Computed values

## monoclinic O7 Pb1 Ti2 Zr1 in P21/m, constrained to the PbHf2ZrO7 lattice
r²SCAN results
remark: doubtful
electron effective mass: 3.36 m_e

## rhombohedral Ca1 O3 P1 in R-3
PBEsol+D3(BJ) results
electron effective mass: 0.45 m_e

## monoclinic Cd3 Mg3 S2 Te4 in Pm
GGA-PBEsol results
electron effective mass: 0.15 m_e

## spinel CdAl2O4, pressurized to 4 GPa
GGA-PBEsol results
electron effective mass: 0.31 m_e